Formula & Space group & System & Functional & Remark & Result \\
\hline
Pb (111) deposited on MgF₂ (110) (rutile type) & - & - & r2SCAN+rVV10 with HSE06 band edges & - & electron Schottky barrier 2.28 eV \\
fcc Cu (100) on top of tetragonal NbP (103), lattice match 3 & - & - & r2SCAN+rVV10 & - & work of separation per unit area 2.82 J/m^2; d_min (film–substrate) 2.21 Å; contact potential -0.420 eV \\
cubic InP (110)/orthorhombic RuSb₂ (010) & - & - & r2SCAN+rVV10 with HSE06 band edges & - & valence band offset of InP with respect to RuSb₂ -0.231 eV; conduction band offset of InP with respect to RuSb₂ 0.629 eV \\
CdSe (10-10)/Ga interface & - & - & DFT (r2SCAN) & - & γ_int 0.254 J/m^2 \\
orthorhombic Zn₂SnO₄ (010) [spinel (110)] on top of tetragonal AlInAs₂ (112) [zincblende (110)] & - & - & r2SCAN+rVV10 & - & work of separation per unit area 2.12 J/m^2; d_min (film–substrate) 1.76 Å; interface dipole potential step ΔV -0.385 eV \\
junction between InAs and Al₀.₉₃₇₅In₀.₀₆₂₅As, coherently strained to (110)-oriented InP & - & - & HSE06 with spin–orbit coupling & - & conduction band offset of Al0.9375In0.0625As with respect to InAs 0.883 eV; valence band offset of InAs with respect to Al0.9375In0.0625As 0.539 eV; calculated bandgap of InAs 0.375 eV; calculated bandgap of Al0.9375In0.0625As 1.80 eV \\
P63/mmc Ti2AlN(0001) on P63/mmc InGaO3(0001) & - & - & r2SCAN+rVV10 & this method failed a lab check: work of separation & work of separation per unit area 4.16 J/m^2 \\
orthorhombic ZrGe₂ (010) on top of rock-salt LiF (100) & - & - & r2SCAN+rVV10 & - & d_min (film–substrate) 2.38 Å \\
I-42d CuAlS2(101) on I-42d AgGaS2(110) & - & - & r2SCAN+rVV10 & - & work of separation per unit area 0.484 J/m^2; d_min (film–substrate) 2.19 Å; interface dipole potential step ΔV 0.0728 eV \\
Pt10In3Sn3 & R3m & (0001) surface & DFT (r2SCAN) & - & surface energy 0.69 J/m^2 \\
hexagonal Hf₃InC₂ & P6₃/mmc & - & DFT (r2SCAN) & - & bulk modulus K 160 GPa \\
α2-Ti₃Al (10-10) on top of cubic CuI (100), lattice match 2 & - & - & r2SCAN+rVV10 & this method failed a lab check: work of separation & work of separation per unit area 1.85 J/m^2 \\
hexagonal diplatinum silicide & - & - & DFT (r2SCAN) & - & magnetization M 0.00 μB/atom \\
cubic HgGa₂O₄ & Fd-3m & - & r2SCAN+rVV10 & - & ρ 8.24 g/cm³; decomposition energy (negative if stable) 42 meV/atom; crystal binding energy relative to isolated atoms 4.22 eV per atom \\
I41/amd TiO2(112) on P4/nmm BiOCl(001) & - & - & r2SCAN+rVV10 with HSE06 band edges & - & valence band offset of TiO₂ with respect to BiOCl -0.309 eV; conduction band offset of TiO₂ with respect to BiOCl -0.0800 eV \\
bilayer with W₀.₅Mo₀.₅Se₂ on top of PtS₂ & - & - & r2SCAN+rVV10 with HSE06 band edges & - & conduction band offset of W0.5Mo0.5Se2 with respect to PtS2 0.520 eV \\
Fm-3m LiBr(100) on I-42d AgAlTe2(101) & - & - & r2SCAN+rVV10 & - & work of separation per unit area 0.175 J/m^2; d_min (film–substrate) 2.46 Å; interface dipole potential step ΔV -0.766 eV \\
rhombohedral CuAlO₂ (11-20)/rhombohedral AgScO₂ (0001), lattice match 3 & - & - & r2SCAN+rVV10 with HSE06 band edges & - & valence band offset of CuAlO₂ with respect to AgScO₂ -1.11 eV; conduction band offset of CuAlO₂ with respect to AgScO₂ -1.13 eV \\
cubic ZrN (100) on top of α-Ta (100) & - & - & r2SCAN+rVV10 & - & work of separation per unit area 4.92 J/m^2; d_min (film–substrate) 2.13 Å; contact potential -1.78 eV \\
AlP/Al0.4375Ga0.5625P on AlAs0.0625P0.9375(001) & - & - & HSE06 with spin–orbit coupling & - & conduction band offset of Al₀.₄₃₇₅Ga₀.₅₆₂₅P with respect to AlP 0.311 eV; valence band offset of AlP with respect to Al₀.₄₃₇₅Ga₀.₅₆₂₅P -0.361 eV; calculated bandgap of AlP 2.23 eV; calculated bandgap of Al₀.₄₃₇₅Ga₀.₅₆₂₅P 2.18 eV \\
cubic SrF₂ (110) on top of tetragonal ZnSnAs₂ (100), lattice match 2 & - & - & r2SCAN+rVV10 & - & work of separation per unit area 0.520 J/m^2; d_min (film–substrate) 2.19 Å; interface dipole potential step ΔV -1.88 eV \\
hexagonal InN (10-10) on top of orthorhombic InVO₄ (011) & - & - & r2SCAN+rVV10 & - & work of separation per unit area 0.975 J/m^2; d_min (film–substrate) 2.20 Å; interface dipole potential step ΔV -0.0988 eV \\
Imm2 Cu2GeTe3(010) on Fm-3m ZrN(100) & - & - & r2SCAN+rVV10 & - & work of separation per unit area 0.930 J/m^2; d_min (film–substrate) 2.99 Å; contact potential 2.57 eV \\
HfTa3Ni3Al5 & Cm & - & DFT (r2SCAN) & - & bulk modulus K 179 GPa \\
cubic KBr (100)/tetragonal CdZnTe₂ (001) [zincblende (100)], lattice match 2 & - & - & r2SCAN+rVV10 with HSE06 band edges & - & valence band offset of KBr with respect to CdZnTe₂ -2.30 eV; conduction band offset of KBr with respect to CdZnTe₂ 1.69 eV \\
hexagonal WN (10-10) on top of monoclinic ZrO₂ (110) & - & - & r2SCAN+rVV10 & - & d_min (film–substrate) 1.89 Å; interface dipole potential step ΔV 1.85 eV \\
rhombohedral CdCl₂ (0001) on top of rhombohedral Bi₂Te₃ (0001) & - & - & r2SCAN+rVV10 & - & work of separation per unit area 0.180 J/m^2; d_min (film–substrate) 3.67 Å; interface dipole potential step ΔV -0.0108 eV \\
orthorhombic PaNi₂OsBe₂ & Cmmm & (201) facet, NSP calculation & DFT (LDA) & - & WF 4.40 eV \\
junction between Ge and Ga₀.₁₈₇₅Al₀.₈₁₂₅As, coherently strained to (110)-oriented GaAs & - & - & HSE06 with spin–orbit coupling & this method failed a lab check: barrier for electrons & conduction band offset of Ga0.1875Al0.8125As with respect to Ge 0.118 eV \\
HgZnSnO4 & P4122 & - & an estimate of the branch point (r2SCAN) & - & E_BP − E_VBM 2.32 eV \\
cubic LiBr (110) on top of tetragonal SnO₂ (110) & - & - & r2SCAN+rVV10 & - & work of separation per unit area 0.888 J/m^2; d_min (film–substrate) 1.83 Å; interface dipole potential step ΔV -0.985 eV \\
P63/mmc InSe(0001) on P21/c Ba3As14(010) & - & - & r2SCAN+rVV10 with HSE06 band edges & - & valence band offset of InSe with respect to Ba₃As₁₄ -0.0670 eV; conduction band offset of InSe with respect to Ba₃As₁₄ -0.703 eV \\